DFT results

We ran DFT-r2SCAN on LaGa4Al2 intermetallic (space group Immm) and found that its bare plasma frequency ω_pl is 3.76 eV, its RMS Fermi velocity is 9.15 ×10⁵ m/s, its figure of merit ρ_0λ is 32.9 ×10⁻¹⁶ Ω m², its min. plasma freq. is 1.91 eV, its ω_p,max is 4.47 eV and its best-axis ρλ is 23.9 ×10⁻¹⁶ Ω m².